## AlHMe2 adsorbed on bare Cu(111), coverage 1.14 per nm², intact
rev-vdW-DF2 results
shortest bond from adsorbate H to surface Cu: 1.61 Å